Calculated properties

Q: What does r2SCAN give for thorium nitride bromide (ThNBr) [P4/nmm, tetragonal]?
A: The optical dielectric constant calculated with r2SCAN is 5.71.